DFT results

At the r2SCAN+rVV10 level, the polar o-phase of HfO2 (Pca2₁) (coherent with the (111) plane of the polar phase at +1% biaxial strain, in its own most stable orientation) shows a mean net Bader charge of Hf of 2.73 e and a mean net Bader charge of O of -1.37 e.
According to r2SCAN+rVV10, monoclinic (P21/c) Hf0.5Zr0.5O2 (clamped to the polar phase's (011) plane at -2% biaxial strain, in its own lowest orientation, one quasi-random Hf16Zr16O64 cell) has a mean net Bader charge of Hf of 2.73 e, a mean net Bader charge of Zr of 2.69 e and a mean net Bader charge of O of -1.35 e.